First-principles data

Crystal	Space group	System	Functional	Remark	net reaction energy per atom removed [eV]
fluorinated monoclinic ZrO2(-111), with 18.0 F per nm²	-	reaction Zr* + 4 F* + 3 Htfac(g) → Zr vacancy + ZrF(tfac)3(g) + 3 HF(g) (tfac = trifluoroacetylacetonate) at a top Zr atom (originally bonded to 6 F; already out on the surface, 6.4 Å from its lattice site), in a rebuilt form of the surface, 1.33 nm² cell	RPBE//r2SCAN+rVV10	r2SCAN+rVV10 missed its lab check on which materials etch; the surface has many rebuilt forms, and lower ones may exist; the surface is metastable, as it has a lower form	1.93
bulk CdF2	Fm-3m	etch reaction CdF2(s) + HNMe2(g) → CdF(NMe2)(g) + HF(g)	RPBE//r2SCAN+rVV10	only r2SCAN+rVV10 has a lab check's verdict	2.14
(100) facet of HfF₄	-	reaction Hf* + 4 F* + 3 iPrOH(g) → Hf vacancy + HfF(OiPr)3(g) + 3 HF(g) at a top Hf atom (originally bonded to 6 F), 1.52 nm² cell	RPBE//r2SCAN+rVV10	r2SCAN+rVV10 missed its lab check on which materials etch	2.36
MgF₂ bulk	P42/mnm	etch reaction MgF2(s) + 2 NH3(g) → Mg(NH2)2(g) + 2 HF(g)	HSE06-D3(BJ)//r2SCAN+rVV10	only r2SCAN+rVV10 has a lab check's verdict	6.79
bulk YF3	Pnma	etch reaction YF3(s) + HBr(g) → YF2Br(g) + HF(g)	r2SCAN+rVV10	-	4.75
fivefold site on the (011̄2) surface of GaF₃	-	reaction Ga* + 3 F* + 2 iPrOH(g) → Ga vacancy + GaF(OiPr)2(g) + 2 HF(g) at a top Ga atom (originally bonded to 5 F), 2.01 nm² cell	ωB97M-V//r2SCAN+rVV10	r2SCAN+rVV10 missed its lab check on which materials etch	4.91
fluorinated rutile SnO₂(110) (9.3 F/nm²)	-	reaction Sn* + 4 F* + Hdmae(g) → Sn vacancy + SnF3(dmae)(g) + HF(g) (dmae = 2-dimethylaminoethoxide) at a top Sn atom (originally bonded to 5 O and 1 F), 1.29 nm² cell	RPBE//r2SCAN+rVV10	r2SCAN+rVV10 missed its lab check on which materials etch; sensitive to the slab's thickness	2.31
(101̄0) facet of LaCl₃	-	reaction La* + 3 Cl* + 2 CH3COOH(g) → La vacancy + LaCl(CH3COO)2(g) + 2 HCl(g) at a top La atom (originally bonded to 8 Cl), 1.96 nm² cell	r2SCAN+rVV10	this method missed its lab check on which materials etch	4.49
CuCl bulk	F-43m	etch reaction CuCl(s) + THF(g) → CuCl(THF)(g)	HSE06-D3(BJ)//r2SCAN+rVV10	only r2SCAN+rVV10 has a lab check's verdict	1.17
bulk Al2O3	R-3c	etch reaction 1/2 Al2O3(s) + 3 HCl(g) + DME(g) → AlCl3(DME)(g) + 1.5 H2O(g) (DME = 1,2-dimethoxyethane)	ωB97M-V//r2SCAN+rVV10	only r2SCAN+rVV10 has a lab check's verdict	0.11
(101̄4) facet of MnCl₂	-	reaction Mn* + 2 Cl* + 2 HBr(g) → Mn vacancy + MnBr2(g) + 2 HCl(g) at a top Mn atom (originally bonded to 5 Cl), 1.58 nm² cell	RPBE//r2SCAN+rVV10	r2SCAN+rVV10 missed its lab check on which materials etch	0.86
five-coordinate site of α-AlF₃(011̄2)	-	reaction Al* + 3 F* + iPrOH(g) → Al vacancy + AlF2(OiPr)(g) + HF(g) at a top Al atom (originally bonded to 5 F), 1.92 nm² cell	ωB97M-V//r2SCAN+rVV10	r2SCAN+rVV10 missed its lab check on which materials etch	5.91
F-terminated bixbyite Y₂O₃(111) (3.1 F nm⁻²)	-	reaction Y* + 3 F* + 3 HNMe2(g) → Y vacancy + Y(NMe2)3(g) + 3 HF(g) at a top Y atom (originally bonded to 3 O and 3 F), 1.94 nm² cell	ωB97M-V//r2SCAN+rVV10	r2SCAN+rVV10 missed its lab check on which materials etch	13.44
(1̄11) facet of HfF₄	-	reaction Hf* + 4 F* + Hhfac(g) → Hf vacancy + HfF3(hfac)(g) + HF(g) at a top Hf atom (originally bonded to 6 F), 1.78 nm² cell	HSE06-D3(BJ)//r2SCAN+rVV10	r2SCAN+rVV10 missed its lab check on which materials etch	2.68
(001) facet of SnF₄	-	reaction Sn* + 4 F* + 4 SiBr4(g) → Sn vacancy + SnBr4(g) + 4 SiFBr3(g) at a top Sn atom (originally bonded to 6 F), 1.65 nm² cell	RPBE//r2SCAN+rVV10	r2SCAN+rVV10 missed its lab check on which materials etch	-2.42